DFT results

With HSE06 on r2SCAN geometries, we obtain for an O atom (bonded to 1 In, 1 Ga and 1 Zn; 3.63 Å from the defect) at interstitial H (charge -1; as a hydroxyl; nearest metals Ga at 2.5 Å, Zn at 2.5 Å, In at 2.6 Å, In at 2.6 Å and Zn at 3.3 Å) in amorphous phase of InGaZnO4 (3 K/ps quench) (remark: such values missed their lab check; a learned potential made the glass; it may ionize in a larger cell; metals trap two of the electrons, and in HSE06 such forms are almost never as stable as charge +1) a ¹⁷O quadrupole coupling constant (C_Q) of 5.20 MHz.